Calculated properties

(OH + H)/Si0.5Ge0.5(100) (one Si–OH and one Ge–H per dimer, alternate sides of the row), etch step (*GeH)(*Si)2Si(OH) + HF(g) + HF(g) → (*GeH)(*Si)2SiF + HF(g) + H2O(g) (HF replacing OH, with a second HF as the proton's relay), at the Si that starts bonded to O at 1.66, Si at 2.35, Si at 2.36 and Ge at 2.47 Å, whose 1.66 Å bond breaks, 1.22 nm² cell / HSE06-D3(BJ)//r2SCAN+rVV10 with a ωB97M-V cluster correction (remark: r2SCAN+rVV10 missed its lab check on barriers; one random arrangement of the alloy) / E_act (adsorbed reactants → TS) 1.01 eV / relative TS energy (separated reactants = 0) -0.31 eV / activation energy of the reverse reaction starting from the adsorbed products 0.85 eV / overall reaction barrier, taken as the greatest climb from any state to a later one on the energy profile including desorption 1.01 eV
amorphous HfO2 slab bearing 6.7 OH per square nanometer of surface, band of the rock of CH3 bonded to Si (mixed with the antisymmetric Si-C stretch of CH3 bonded to Si; bend of OH bonded to two Hf; the 2nd highest in wavenumber of 3 such; 2 modes per cell) at the reacting site after the step O-H* + SiMe3(NMe2) → O-SiMe3* + HNMe2, 1.2 nm² cell / PBEsol (remark: such values missed their lab check in r2SCAN+rVV10; one small patch, and a learned potential made the glass; the product may have lower forms) / intensity-weighted mean harmonic frequency 712 cm⁻¹
InN in No. 186, (10-10) slab, wurtzite structure, 18.4 Å slab, relaxed in the 1×1 cell, cut between atomic planes 2.05 Å apart, with In and N outermost on both sides, for the N atom 1.02 Å below the outermost atom / r2SCAN / outward relaxation relative to the bulk-terminated position 0.00 Å / lateral atomic relaxation from the bulk-truncated position 0.02 Å / net Bader charge -1.50 e / shortest N-In interatomic distance 2.122 Å
Si3Ti5 in No. 193, C trapped at a vacancy of Ti, the lowest of the inequivalent Ti sites, C next to 5 Ti / r2SCAN / q_Bader(C) -1.76 e / volume of the C atom's Bader basin 14.6 Å³
wurtzite AlN, Hf–vacancy defect pair (Hf_Al–V_N), charge -1, spin 1/2, about C1 symmetry, nucleus: Hf with 4 N at 2.09 to 2.93 Å, part of the defect and with the most spin / HSE06 (remark: hardly checked against measurements for such a metal; the orbital term is left out, and may be large; the isotropic part lacks core polarization) / principal component of A(¹⁷⁷Hf) with the smallest absolute value 7.20 MHz / intermediate-magnitude principal value of the ¹⁷⁷Hf hyperfine tensor 23.3 MHz / largest-magnitude principal value of the ¹⁷⁷Hf hyperfine tensor 101 MHz
Si-site vacancy close to the interface of a ZrO2/SiO2 bilayer on Si(001), 7.2 Å into the Si from interface 1, the upper (001) face of Si against SiO2, at a site bonded to 4 Si / HSE06 (remark: one site in one model) / net spin magnetic moment in charge state -2 0.00 μ_B / smallest Si-Si interatomic distance across the vacant site (charge state -2) 2.62 Å
Al3Ta in No. 139, D022 structure, in tension along [100], other stresses relaxed / PBEsol (remark: the same calculation in r2SCAN missed its lab check; in r2SCAN an instability sets in before the peak) / ideal strength in tension (first peak of the true stress vs. strain curve) 20.6 GPa
Ge4SeS3 in P-1, Ir on Ge's site, an ordered alloy, on the 2i site with 2 S + 1 Se neighbours at a mean 2.48 Å / HSE06 / shortest Ir–S bond length, q = -2 2.34 Å / Ir off-site displacement, q = -2 0.91 Å / shortest Ir–S bond length, q = -3 2.32 Å / Ir off-site displacement, q = -3 0.93 Å
β-Si3N4(0001) surface with 6.0 NH2/nm² and 6.0 NH/nm², reaction N-H* + SnMe(NMe2)3 → N-SnMe(NMe2)2* + HNMe2 (first ligand exchange), 1.50 nm² cell / rev-vdW-DF2//r2SCAN+rVV10 (remark: not checked against measurements) / initial-state adsorption energy ΔE_ads (negative if energetically favourable) -0.67 eV / ΔE_rxn (separated reactants → separated products) -0.49 eV / E_rxn at the preferred site among those considered (non-interacting reactants to non-interacting products) -0.65 eV / energy of the adsorbed products relative to the separated reactants, prior to desorption -0.93 eV / desorption energy of the gas-phase product 0.44 eV
Ni(CH2CHCH2)(CH2CCH2) at Ni-terminated Ni2Si(100) (δ phase, b < a < c axis convention) precovered by 8.6 SiCl per nm², 1.05 nm² cell / RPBE//rev-vdW-DF2 (remark: the same calculation in rev-vdW-DF2 missed its lab check on clean surfaces; the surface itself rearranges; the layer rearranges into a lower form than its reference; an adsorbed state may be short-lived; it binds differently on the clean surface) / shift in adsorption energy vs. the clean surface (positive if weaker) 3.03 eV
HfO2 over a SiO2 interfacial layer on Si(110), Si dangling bond (backed by three Si, a centre of the Pb family) with added F near the interface, 0.9 Å into the Si from interface 1, the upper (110) face of Si against SiO2 / HSE06 (remark: one site in one model; shallow levels aren't counted; a lower structure may be missing) / q for all E_F within the Si band gap 0.00 e
oxidation of the Si-C bond in Si(OH)2F-CH3 (a low-k organosilicate cluster model) by peroxyacetic acid in aqueous solution, 3 further explicit waters, etchant at 1 mol/L, multistep oxidation / LC-ωPBE-D3(BJ)/SMD//B3LYP-D4 (remark: this method missed its lab check) / ΔG_RC relative to isolated reactants (T = 25 °C) 18.6 kJ mol⁻¹ / relative Gibbs energy of the intermediate adduct (25 °C, separated reactants taken as zero) 63.8 kJ mol⁻¹ / Gibbs energy of the second transition state relative to the separated reactants (C-O forms, Si-C breaks and O-O breaks, 25 °C) 175.4 kJ/mol / G_rel of the product complex (25 °C, reference: infinitely separated reactants) -316.1 kJ mol⁻¹
zircon-type HfO4Si, La–Si defect pair (La_Hf–Si_Hf), charge -2, spin 1/2, about C1 symmetry / PBEsol on HSE06 geometries / total spin population on the Hf atoms 0.01 electrons / total spin population on the La atoms 0.00 electrons / total spin population on the O atoms 0.38 electrons / total spin population on the Si atoms 0.60 electrons
amorphous In-Ga-Zn oxide (In:Ga:Zn = 1:3:2), O atom (bonded to 2 Ga and 1 Zn; 3.76 Å from the defect) at interstitial H (charge -1; as a hydroxyl; nearest metals Ga at 2.4 Å, Ga at 2.7 Å, Ga at 2.7 Å, Zn at 2.7 Å and Zn at 2.7 Å) / LAK on r2SCAN geometries (remark: such values missed their lab check; a learned potential made the glass; metals trap two of the electrons, and in HSE06 such forms are almost never as stable as charge +1; includes a lasting rearrangement of the glass; the sign means little, as η is near 1) / ¹⁷O quadrupolar coupling constant C_Q -3.98 MHz
an O vacancy with added F near the interface of amorphous Al2O3 on amorphous SiO2, 1.7 Å into the amorphous SiO2 from interface 1 / HISS (remark: one site in one model; includes a wider rearrangement of the stack; the same calculation in HSE06 missed its lab check) / trap energy E_T − E_V for the +1/-1 transition, with respect to the a-Al2O3 valence band 5.45 eV
bare SrO-terminated tetragonal SrTiO3(001) after adsorption of 5.0 HBr per nm², 1.21 nm² cell / r2SCAN+rVV10 (remark: a rebuilt layer, which a real surface needn't reach) / total number of ruptured back bonds in the cell 12
interstitial C near the interface of nitrided SiO2 on the polar faces of 4H-SiC, 0.6 Å into the amorphous SiO2 from interface 2, the C face, (000-1), of 4H-SiC against nitrided SiO2, bonded to 1 C + 3 Si at charge +2, bonded to 1 C + 2 Si at charge -4, Fermi level at the VBM of 4H-SiC, against graphite / r2SCAN (remark: one site in one model; its depth differs with its charge; not checked against measurements) / defect formation energy in charge state +2 2.31 eV / defect formation energy in charge state +1 2.20 eV
Si(100)-2×1 with each dimer capped by one NH2 and one H and all NH2 aligned along one side of the row, etch step (*Si)2(*SiH)Si(NH2) + HBr(g) → (*Si)(*SiH)SiBr(NH2) + *SiH (HBr breaking the Si-Si back bond), 1.18 nm² cell / HSE06-D3(BJ)//r2SCAN+rVV10 (remark: not checked against measurements) / energy change on forming the product from the separated reactants at the most favourable site identified -0.43 eV
extra Ir atom in phosphosilicate glass with one P to eight Si, charge -1, Fermi level at mid-gap, mean over cells' lowest sites / r2SCAN+rVV10 on r2SCAN geometries (remark: not checked against measurements; the glass is a bond-switching model) / solution energy with bulk iridium as the reference state 5.38 eV / E_sol (ref. free Ir atom) -2.19 eV
a-In–Ga–Zn–O with cation ratio In:Ga:Zn = 1:3:6, O atom (neighbours Zn at 1.98 Å (which has 4 O), Zn at 1.99 Å (4 O), Zn at 2.01 Å (4 O), In at 2.18 Å (3 O); 1.54 Å from the defect) at an O vacancy (charge 0; the missing O was bonded to 1 In, 1 Ga and 2 Zn; nearest metals In at 1.6 Å, Ga at 1.9 Å, Zn at 2.1 Å, Zn at 2.1 Å and Zn at 3.5 Å) / r2SCAN (remark: such values missed their lab check; a learned potential made the glass; the sign means little, as η is near 1) / ¹⁷O quadrupolar coupling constant C_Q 1.85 MHz / electric field gradient asymmetry parameter 0.91
hydroxylated wurtzite ZnO(0001) (5.6 bridging OH nm⁻²), reaction OH* + tBuOH → OtBu* + H2O (surface group's replacement), 1.08 nm² cell / RPBE//r2SCAN+rVV10 (remark: not checked against measurements; the polar slab has an unscreened field) / binding energy before reaction (negative if bound) -0.07 eV / energy change from the separated reactants to the separated products, at the energetically preferred site found 0.50 eV
a-GaZnO (Ga:Zn = 1:1), Zn atom (bonded to 4 O; 2.99 Å from the defect) at interstitial H (charge +1; as a hydroxyl; nearest metals Zn at 2.4 Å, Ga at 2.4 Å, Zn at 2.4 Å, Ga at 2.6 Å and Zn at 3.0 Å) / r2SCAN (remark: not checked against measurements; a learned potential made the glass; without the cell's charged background, about 0.2 eV higher per unit of positive charge; with the core hole its sign may differ) / Zn 1s binding energy shift in the initial-state approximation, relative to the Zn mean in the pristine film -0.20 eV / ΔE_B(Zn 1s, initial state) with respect to the same site in the defect-free cell 0.07 eV
gaseous PtBr2(CO)2, name: dibromodicarbonylplatinum / G0W0@ωB97X-D3(BJ)//ωB97X-D3(BJ) (remark: not checked against measurements) / binding energy of occupied level 7, counted from the highest, with levels of like energy grouped 12.3 eV / binding energy of occupied level 8, counted from the highest, with levels of like energy grouped 12.5 eV / binding energy of occupied level 9, counted from the highest, with levels of like energy grouped 13.5 eV / binding energy of occupied level 10, counted from the highest, with levels of like energy grouped 17.8 eV / binding energy of occupied level 11, counted from the highest, with levels of like energy grouped 18.3 eV / binding energy of occupied level 12, counted from the highest, with levels of like energy grouped 20.7 eV
clean rhodium (111) surface, ordered monolayer of the phosphonic acid C11H26NO3P (R-PO(OH)2 → RPO3H* + ½ H2, R = 11-aminoundecyl), 4.6 molecules per nm², 2 per cell / BEEF-vdW on rev-vdW-DF2 geometries (remark: not checked against measurements) / average reaction energy per adsorbate (uncoated surface and gas as reference, negative = favourable) -1.78 eV / φ (uncoated substrate) 5.36 eV